First-principles data

Task: estimate the r2SCAN+rVV10 result for B2 Ba2 Pb1 S6 [C2/m].
Answer: average Ba Bader charge 1.54 e, average Pb Bader charge 1.11 e, average B Bader charge 1.77 e and average S Bader charge -1.29 e